Simulation summary

Crystal	System	Theory	Remark	Number of cleaved back bonds in the supercell
Si(111), each top Si atom capped by one Cl, after adsorption of 1.7 Cl nm⁻²	A = 1.15 nm² per surface cell	r2SCAN+rVV10	a rebuilt layer, which a real surface needn't reach	1
initially bare rutile TiO2(110), after adsorbing 3.5 HBr per nm²	1.15 nm² cell	r2SCAN+rVV10	sensitive to the slab's thickness	0.0
rearranged, initially bare monoclinic HfO2(001) surface at an adsorbed HF coverage of 5.7 nm⁻²	A = 1.05 nm² per surface cell	r2SCAN+rVV10	a rebuilt layer, which a real surface needn't reach	2